PET-OMAD-S (machine-learned potential) predicts that Al3PAsSb (space group P3m1) has a mean atomic volume of 23.9 Å3/atom.